Simulation summary

## Ca3ZnS4 (P-43m)
r2SCAN meta-GGA results
lattice thermal conductivity in its best direction at 300 K by the Boltzmann equation in r2SCAN: 5.53 W/(m K)
rise in the lattice thermal conductivity in r2SCAN at 300 K with one isotope of each element: 1.2 %